Computed values

HISS+SOC run on orthorhombic Li₄CuNBr₂ (Immm), (100) surface, 9.1 Å film finished: theoretical energy gap = 1.2 eV